Simulation summary

Calculations on Cu<sub>3</sub>TiTe<sub>3</sub>I [R3m] with r2SCAN+rVV10 yield a bulk elastic modulus of 32 GPa.
With r2SCAN, we obtain for Zr<sub>2</sub>CH<sub>2</sub> [P-3m1] a bulk elastic modulus of 176 GPa.